- Hf2ZrNb3N6 in P3m1: MACE-MPA-0 (machine-learned potential) volume 11.4 Å³ per atom